DFT results

formula; space group; theory; energy spacing of the two uppermost valence bands [eV]
Na3LuC3O9; Ama2; r²SCAN; 0.16
RbTl3Br4 (rubidium thallium bromide); Cmmm; r2SCAN+rVV10; 0.81
SrCaBiI (strontium calcium bismuth iodide); R-3m; r2SCAN+rVV10; 0.00
Sr2BiAlO6; P21/c; r²SCAN; 0.00
YOsH5 (yttrium osmium hydride); Cmcm; r²SCAN; 0.04
NH9P2O8; P2_1/c; r2SCAN+rVV10; 0.00
K2H2S; I4/mmm; r²SCAN; 0.10
Cu3P4S3I3; Pnma; r2SCAN+rVV10; 0.04
SrTiN2 (strontium titanium nitride); P4/nmm; r²SCAN; 0.00
NaDySe2 (sodium dysprosium selenide); R-3m; r2SCAN+rVV10; 0.00
C15H13N3O3; P-1; r2SCAN+rVV10; 0.16
Rb2TiO3; Cmcm; r²SCAN; 0.00
CsNaGa2H8 (cesium sodium gallium hydride); R-3; r²SCAN; 0.03
Na2PSeS2; C2/m; r²SCAN; 0.07
Sn3AsO4F3; R3; r²SCAN; 0.00
ZnMgSi2O6; C2/c; r²SCAN; 0.00